Calculated properties

With HSE06 on r2SCAN geometries, we obtain for an O atom (bonded to 2 In, 1 Ga and 1 Zn at 1.98 to 2.15 Å) in amorphous InGaZnO4 (non-defective cell, melt-quench realization 1) (remark: such values missed their lab check; a learned potential made the glass) a ¹⁷O quadrupole coupling constant (C_Q) of 1.92 MHz.